Simulation summary

With HISS+SOC, we obtain for cubic Cu$_{6}$MgAl (space group #225) a calculated E$_{gap}$ of 0.00 eV.